Simulation summary

At the DFT-HSE06 level, Ba substituting for Si (Ba_Si) in 4H-carborundum in #186 (polytype 4H, cubic (k) Si lattice site, charge state q = -2) (remark: from a small supercell, whose images affect the defect strongly) shows a minimum principal value of the onsite force-constant tensor Φii of the barium atom of 17.5 eV/Å², an on-site force constant of Ba along the intermediate principal axis of 17.5 eV/Å² and an on-site force constant of Ba along the stiffest direction of 20.2 eV/Å². At the DFT-HSE06 level, Ba on Ga's site in wurtzite GaN in P63mc (charge -1) (remark: from a small supercell, whose images affect the defect strongly) shows a minimum principal value of the onsite force-constant tensor Φii of the barium atom of 14.7 eV/Å², an on-site force constant of Ba along the intermediate principal axis of 14.7 eV/Å² and an on-site force constant of Ba along the stiffest direction of 15.3 eV/Å². At the DFT-r2SCAN level, a substitutional Ba dopant (Ba_C) in diamond (carbon) (neutral charge state) shows a minimum principal value of the onsite force-constant tensor Φii of the barium atom of 30.2 eV/Å², an on-site force constant of Ba along the intermediate principal axis of 30.2 eV/Å² and an on-site force constant of Ba along the stiffest direction of 72.7 eV/Å².